DFT results

GGA-PBEsol predicts that La2 O2 Y1 (space group No. 139) (+1.2% axial strain in the [100] direction) has a volume of 28.1 Å³ per atom. HSE gives Rb2LiScH6 (space group Fm-3m) a volume of 15.3 Å³ per atom. GGA-PBEsol predicts that LiHfPd2 (space group Fm-3m) has a volume of 15.6 Å³ per atom. GGA-PBEsol predicts that SnSe3 (space group P4/nmm) has a volume of 24.1 Å³ per atom. r²SCAN predicts that Ga1 Hf4 S8 (space group No. 216) has a volume of 21.6 Å³ per atom. rev-vdW-DF2 gives Ga2 Mg2 S5 (space group No. 164) a volume of 20.2 Å³ per atom. r²SCAN predicts that RuNb3C2N2 (space group P3m1) has a volume of 10.9 Å³ per atom. GGA-PBEsol gives Al1 As2 In3 Sb2 (space group No. 115) a volume of 29.6 Å³ per atom. DFT-LDA predicts that Ba2SnGeO6 (space group P4/mmm) has a volume of 12.9 Å³ per atom. PET-OMat-S (machine-learned potential) predicts that In1 Ni2 Sn2 (space group No. 156) has a volume of 18.7 Å³ per atom. GGA-PBEsol gives SnGe3 (space group R3m) (at 1 GPa) a volume of 25.3 Å³ per atom. r²SCAN gives Al4 Pt1 Rh3 (space group No. 47) a volume of 13.5 Å³ per atom.